First-principles data

Ge3SSe2 (space group P-3m1); MACE-MPA-0 (machine-learned potential) (remark: without LO-TO splitting); highest phonon wavenumber at q = 0 (without LO–TO splitting) 217 1/cm
C5Hf4W (space group R-3m); MACE-MPA-0 (machine-learned potential) (remark: without LO-TO splitting); highest phonon wavenumber at q = 0 (without LO–TO splitting) 685 1/cm